DFT results

We ran r2SCAN ΔSCF on r2SCAN+rVV10 geometries on a Cl atom (in Cl4H5HfN3Ta; bonded to Ta; Cl-Ta 2.42 Å; one of 3 alike) of the adsorbed product of the step Hf-N-H* + TaCl5 → Hf-N-TaCl4* + HCl (earlier: HfCl4 binds at N-H and loses Cl as HCl, then NH3 replaces the grafted group's Cl with NH2, releasing HCl (three times)) on β-Si3N4(0001) with 6.0 NH2 and 6.0 NH per nm² (coverage 0.67 per nm²) (remark: not checked against measurements; the product may have lower forms) and found that its ΔE$_B$(Cl 2p3/2) vs. the mean for inequivalent Ta-bound Cl in TaCl$_5$(g) is -4.00 eV, its initial-state part of the Cl 2p3/2 shift (relative to Cl bonded to Ta in gaseous TaCl5, the mean over its unlike such atoms) is -3.15 eV and its final-state (screening) part of the Cl 2p3/2 shift (relative to Cl bonded to Ta in gaseous TaCl5, the mean over its unlike such atoms) is -0.85 eV. We ran r2SCAN+rVV10//rev-vdW-DF2 on conversion of surface-bound cyclo[CCCH$_2$CH$_2$CCHCH$_2$CH] to cyclo[CCCH$_2$CH$_2$CCCH$_2$CH] by O adatoms, with OH* as co-product, on Ru(0001) (remark: not checked against measurements) and found that its ΔE$_{rxn}$ (species adsorbed separately) is 0.34 eV. When tBuCOOH adsorbed on bare θ-TaN(0001), ending in Ta (coverage 1.12 per nm², intact) is calculated with r2SCAN+rVV10 (remark: the surface is metastable, as it has a lower form; at best metastable, as a reacted form is lower in r2SCAN+rVV10), the Bader charge on the adsorbate (net, positive for electron loss) is -1.20 e and the Φ(with adsorbate) − Φ(without adsorbate) is -1.33 eV. We ran r2SCAN ΔSCF on r2SCAN+rVV10 geometries on a C atom (bonded to H, 2 C and Zr; one of 10 alike) of gaseous bis(cyclopentadienyl)dimethylzirconium (ZrCp2Me2) (free gas-phase molecule) (remark: its lab check passed, but lacked some of these elements) and found that its E$_B$(C 1s) (E$_{vac}$ = 0, calibrated to one experimental line) is 290.10 eV, its E$_B$(C 1s) − E$_B$(C 1s of C bonded to 4 H in gas-phase CH$_4$) is -0.74 eV, its initial-state contribution to the carbon 1s chemical shift from carbon with 4 bonded hydrogen neighbours in CH$_4$ vapour is 0.90 eV and its final-state component ΔE$_{final}$ of the C 1s shift from C bonded to 4 H in CH$_4$ gas is -1.64 eV.